LaIr2As2 (space group P4/nmm), (100) surface, 4.3 Å film by PET-OMat-S (machine-learned potential) => surface energy 0.9 J/m²